compound; symmetry; case; functional; remark; E_surf [J/m^2]
Co1 Ga35 N36(110) surface; P3m1, No. 156; -; r2SCAN; -; 1.80
Au1 Cs1 S3 Sn1(310) surface; C2/m, No. 12; -; r2SCAN+rVV10; -; 0.24
Al1 As1 Ga2 Te3(110) surface; Cm, No. 8; -; r2SCAN; -; 0.33
O48 Pb1 Sr7 Ta16(20-1) surface; Cm, No. 8; -; r2SCAN; -; 1.06
HfW2; I4/mmm; (105) surface; r2SCAN; -; 2.84
CaSc2O; R-3m; (10-11) surface; r2SCAN; perhaps lowered by a distortion; 0.68
Cd4 Mg11 Sn1 Te16(101) surface; I-42m, No. 121; -; r2SCAN; -; 0.28
Li2CaAg; Pnna; (111) surface; r2SCAN; -; 0.56
stannite CuZn2GaSe4; I-42m; (001) surface; r2SCAN+rVV10; -; 0.71
Sc2FeGa8; P4/mmm; (100) surface; r2SCAN; -; 1.19
AgO; P21/c; (011) surface; r2SCAN; -; 0.97
In1 Rh1 Sc2(102) surface; P4/mmm, No. 123; -; r2SCAN; -; 1.18
K1 Li3 O4 Si1(110) surface; I4/m, No. 87; another termination; r2SCAN; may be polar; 1.21
Sc2TaN3; Pnma; (010) surface; r2SCAN; -; 1.40
Cu2ZnGeSeS3; Cm; (100) surface; r2SCAN; may be polar; 0.55
Na2Zn3; Immm; (011) surface; r2SCAN; -; 0.55
La1 Mg2 Pd1(112) surface; Cmcm, No. 63; -; r2SCAN; -; 0.97
Al9 Co3 Y2(110) surface; Cmcm, No. 63; treated as non-magnetic; r2SCAN; -; 1.68
La3Si2O; Cmmm; (111) surface; r2SCAN+rVV10; -; 0.80
CuCdAlTe3; Cc; (010) surface; r2SCAN; -; 0.26
Co1 Fe9 Tc3(01-2) surface; P1, No. 1; -; r2SCAN; -; 2.73
As1 Ca2 N1 Zn1(101) surface; P4/mmm, No. 123; -; r2SCAN; -; 0.77
Ba1 F1 Sb1 Se2(001) surface; P-1, No. 2; -; r2SCAN+rVV10; -; 0.17
Pt1 Rh1 Sn2 Sr1(112) surface; P4/nmm, No. 129; -; r2SCAN; -; 0.96